Simulation summary

With r2SCAN, we obtain for the point defect Gaᵢ⁰ in Ga₅N₄P [R3m] (30-atom cell) a largest atomic shift in the host crystal of 1.537 Å.

Calculations on the point defect Heᵢ⁰ in CrB-type nickel monoboride (24-atom cell) with r2SCAN yield a largest atomic shift in the host crystal of 0.218 Å.

With r2SCAN, we obtain for the point defect Ptᵢ⁰ in TiPt₃Si₆ [P3m1] (30-atom cell) a largest atomic shift in the host crystal of 0.362 Å.

Calculations on a neutral H interstitial in BaSrSe2O6 [R-3] (30-atom cell) with HSE06 yield a largest atomic shift in the host crystal of 0.750 Å.

With r2SCAN, we obtain for a neutral H interstitial in BaCaZnIn [F-43m] (32-atom cell) a largest atomic shift in the host crystal of 0.128 Å.

Calculations on the point defect Liᵢ⁰ in gallium antimonide (GaSb) (32-atom cell) with r2SCAN yield a largest atomic shift in the host crystal of 0.085 Å.

With r2SCAN, we obtain for a neutral Si interstitial in La2Pt4AlSi3 [C222] (30-atom cell) a largest atomic shift in the host crystal of 1.228 Å.

With r2SCAN, we obtain for the point defect v(O)⁰ (site 2 of 3) in IrAgBi₂O₈ [P2/m] (24-atom cell) a largest atomic shift in the host crystal of 0.384 Å.

With r2SCAN, we obtain for the point defect Yᵢ⁰ in BaYB₁₂ [Fm3̄m] (56-atom cell) a largest atomic shift in the host crystal of 1.176 Å.

Calculations on the point defect Hᵢ⁰ in BaPd₂Bi₃ [R3̄m] (24-atom cell) with r2SCAN yield a largest atomic shift in the host crystal of 0.173 Å.

With r2SCAN, we obtain for the point defect v(P)⁰ (site 3 of 4) in In₄Ga₃BP₈ [P2] (32-atom cell) a largest atomic shift in the host crystal of 0.591 Å.

With r2SCAN, we obtain for the point defect Cᵢ⁰ in Ba₈Sr₆Ir [R3̄] (30-atom cell) a largest atomic shift in the host crystal of 0.332 Å.